Calculated properties

Task: estimate the rev-vdW-DF2 result for Li₂PdBr₆ (space group R-3).
Answer: B_0 18 GPa

Q: What does PET-MAD-S 1.6 (machine-learned potential) give for WTiO₄ (space group I4₁md)?
A: The B_0 is 252 GPa.